At the DFT (r2SCAN) level, monoclinic Y<sub>9</sub>AgPd<sub>5</sub>Cu<sub>3</sub> in Cm (dopants close together) shows an average DOS within approximately ±0.4 eV of the Fermi level of 0.633 states/eV per atom.

According to DFT (LDA), the (100) surface of BaCuBiAs in P4/nmm (4.4 Å film) (remark: doubtful) has a work function of 4.23 eV.

According to r²SCAN+D3(BJ), a sheet of monoclinic Sb<sub>2</sub>SSeI<sub>2</sub> in Pm (3 layers thick) has an orientationally averaged effective hole mass (harmonic average) of 0.979 mₑ.

According to HISS, the (100) surface of tetragonal BaZnBiSb in I4/mmm (t<sub>film</sub> = 6.8 Å) has an average DOS within approximately ±0.2 eV of the Fermi level of 0.377 states/eV per atom.